Simulation summary

Formula  Symmetry  Case  Method  Remark  γ<sub>surf</sub> [J m⁻²]
Au2Ag6Sb  Immm  (010) surface, 4.3 Å film  WC  doubtful: it includes the strain energy of another functional's geometry  1.26